First-principles data

[DLPNO-CCSD(T)/CBS//B3LYP-D4 plus ωB97M-V/SMD solvation] Si-C hydrolysis step in acidic wet etching of low-k OSG (modeled by the Si(OSiH3)(OH)2-CH3 cluster) with aqueous H3O⁺, reactants plus 3 explicit H2O, etchant conc. 1 M, dissociative mechanism (remark: this method missed its lab check; no saddle was found, so a constrained structure stands in for it; in ωB97M-V/SMD it lies below a neighboring minimum, so is no barrier from that side; probably too high, as the hydronium must stay beside the bond): ΔG(TS2, Si–O formation + H transfer) vs. separated reactants at 25 °C = 160.3 kJ mol⁻¹